First-principles data

Within vdW-DF3-opt2, the (100) surface of GaAlBAs3 [Imm2] (5.6 Å film) is found to have a work function of 5.19 eV.
tetragonal intermetallic FeRh$_2$Co (100) [I-4m2, No. 119] (7.3 Å thick film) was studied in HSE06 hybrid DFT (remark: doubtful), where its work function equals 4.35 eV.